Computed values

formula  symmetry  case  theory  result
CsRbLiGaAs2  Pbcm  -  HSE06+D3  formation energy -0.71 eV per atom
GdYBi22As8Te24  P1  -  r2SCAN+rVV10  volume 33.2 Å3/atom
Cs2ZnTe2  Ibam  -  r2SCAN+rVV10  formation energy -1.08 eV per atom
Pt3Si  Cmcm  (010) surface  r2SCAN meta-GGA  workfunction 5.52 eV
Ba3Y2O5Cl2  I4/mmm  -  r2SCAN meta-GGA  bulk modulus B 72 GPa
AlTa2N3  P63/mmc  (10-12) surface  r2SCAN meta-GGA  workfunction 4.83 eV
Th(OH)2F2  P42/mbc  -  HSE06 hybrid DFT  calculated direct band gap 5.97 eV
Cs2Zr9Ir12Al5Sb2  P-4m2  -  r2SCAN meta-GGA  calculated band gap E_g 0.00 eV